GGA-PBEsol predicts that GdNiP (P6₃/mmc, No. 194) has a density of states N(E) averaged over approximately EF ± 0.4 eV of 0.486 states/eV per atom, an electron spin polarization in an energy window around EF of 9.75 % and a highest spin magnetic moment among all atomic sites of 7.021 Bohr magnetons.
rVV10 gives a neutral native aluminum interstitial (Alᵢ) in CoPt₂Al₄ (R-3m, No. 166) (28-atom supercell) a density of states N(E) averaged over approximately EF ± 0.4 eV of 0.340 states/eV per atom, an electron spin polarization in an energy window around EF of 2.26 %, a net spin magnetisation per cell of 0.772 Bohr magnetons and a highest spin magnetic moment among all atomic sites of 0.646 Bohr magnetons.